DFT results

Cu5Ge (01-12) (R32, no. 155) | r²SCAN | surface energy: 1.4 J/m2